DFT results

orthorhombic Ga2CuY3 in Pnma by r²SCAN → average volume per atom 23 A^3/atom
monoclinic PuCsCl5 in C2/c by r2SCAN+rVV10 shifted to the HSE06 gap → refractive index extrapolated to infinite wavelength 1.80, electronic part of the relative permittivity (εel) 3.25, index of refraction at 589 nm 1.86, double refraction at long wavelengths 0.098, optical birefringence at 589 nm 0.100, E_onset (direct absorption, α = 1/μm) 2.69 eV
orthorhombic RhBa2P in Amm2 by r2SCAN+rVV10 → solar absorptance of an opaque sample 56 %, T_vis of a 10 nm film 31 %, width of the hyperbolic frequency range 0.00 eV, absorptive part ε2 of the interband dielectric function averaged from 800 to 2500 nm 10
RaGe6N8 in Imm2 by r²SCAN → average electron effective mass 0.59 m₀
tetragonal Ga16Co3Y4 in P4/mmm by r²SCAN → ρ × λ (worst axis) 106 ×10⁻¹⁶ Ω m²
orthorhombic SnRh2P in Pmmn by r²SCAN → Vzz at the Rh nucleus -3.16 ×10²¹ V/m², asymmetry parameter of the electric field gradient at Rh 0.22, Vzz at the Sn nucleus 10.2 ×10²¹ V/m², asymmetry parameter of the electric field gradient at Sn 0.70, Vzz at the P nucleus 2.90 ×10²¹ V/m², asymmetry parameter of the electric field gradient at P 0.23
orthorhombic ZnPtTi in Cmcm by r²SCAN → ΔHf -0.8 eV atom⁻¹
tetragonal Au2Pd9Y in P4/mmm by r²SCAN → modulus of rigidity (G) 47.1 GPa, tensile modulus 129 GPa, Poisson coefficient 0.37, calculated density 12.4 g/cm^3, bulk modulus B 161 GPa, A^U 1.3
C5H9N2O8Y in C2221 by r2SCAN+rVV10 → electron occupation of the 2p subshell per carbon atom 2.0, VBM-referenced center of mass of the occupied C 2p partial DOS -5.51 eV, electron occupation of the 2p subshell per oxygen atom 4.7, VBM-referenced center of mass of the occupied O 2p partial DOS -2.58 eV
tetragonal In2MgCa in P4/mmm by r²SCAN → reflectivity for light of wavelength 450 nm 73 %, reflectivity for light of wavelength 550 nm 76 %, reflectivity for light of wavelength 633 nm 77 %, reflectivity for light of wavelength 650 nm 77 %
WPdB in Cmcm by r²SCAN → W 5d PDOS at EF (states/eV/W atom) 0.71, Pd 4d PDOS at EF (states/eV/Pd atom) 0.26, B 2p PDOS at EF (states/eV/B atom) 0.072
triclinic C10H20N6NiO8S2 in P-1 by r2SCAN+rVV10 → electron occupation of the 2p subshell per nitrogen atom 3.8, VBM-referenced center of mass of the occupied N 2p partial DOS -6.82 eV, electron occupation of the 1s subshell per hydrogen atom 0.5, VBM-referenced center of mass of the occupied H 1s partial DOS -7.22 eV, electron occupation of the 3p subshell per sulfur atom 4.3, VBM-referenced center of mass of the occupied S 3p partial DOS -2.95 eV